Computed values

CaHfLi2O4 (C2/m, #12) by PBEsol => magnetization M 0.00 μB per atom
BaCdO2 (P3_121, #152) by r²SCANh => formation energy per atom -1.98 eV atom⁻¹
LiNaO3Si (Cc, #9) by r²SCAN => calculated density 2.64 g/cm^3, energy relative to the most stable decomposition products 4 meV atom⁻¹, cohesive energy of the solid 5.28 eV atom⁻¹
BiBr3Rb4 (I4_1/acd, #142) by HSE06 => calculated energy gap 1.26 eV
Ca2F7Lu (Imm2, #44) by HSE06 => formation energy per atom -4.04 eV atom⁻¹
Ba2Bi4Cd2Li (Cmce, #64) by r²SCAN+rVV10 => magnetization M 0.00 μB per atom
cubic perovskite RbMgF3 (Pm-3m) by G0W0 with spin-orbit coupling => calculated energy gap 12.22 eV
RbF (R3m) by HSE06 => calculated energy gap 7.68 eV; vs experimental value: RbF (rock salt, Fm-3m): band gap = 10.3 eV (mostly low-temperature values)
FeBrF2 (P4/nmm) by r²SCAN with spin-orbit coupling in second variation => orbital moment mL of the most magnetic atom calculated with r²SCAN 0.047 μB
Au2LiSn2Ti (P-4m2, #115), no spin by r²SCAN => formation energy per atom -0.42 eV atom⁻¹
BaNiS2 (P4/nmm, #129) by r²SCAN+rVV10 => calculated density 4.93 g/cm^3, cohesive energy of the solid 4.78 eV atom⁻¹; vs experimental value: density = 4.93 g/cm³ (tetragonal, single crystal, from cell volume, X-ray)
GdBe13 (Fm-3c) by r²SCAN+rVV10 => calculated energy gap 0.00 eV
CdH3LiO3 (R3c, #161) by r²SCAN+D4 => atomic volume 8.6 Å3/atom
LiLuMo2O8 (I-4) by r²SCAN => calculated density 5.89 g/cm^3, energy relative to the most stable decomposition products 9 meV atom⁻¹, cohesive energy of the solid 5.91 eV atom⁻¹
AlLiTe4Zn2 (I-42m, #121), pair: Li Zn by PET-MAD, in a cluster expansion on structures that the potential relaxed and DFT didn't => order–disorder Tc (MLIP cluster expansion) 550 K, temperature for complete loss of chemical long-range order from an MLIP cluster expansion (CE) 2185 K, fraction of antisite defects at 1000 K (ML potential cluster expansion) 48.1 %, cluster-expansion ordering energy based on a machine-learned interatomic potential 16 meV atom⁻¹
AuGeYb (P6_3/mmc, #194) by r²SCAN => magnetization M 0.00 μB per atom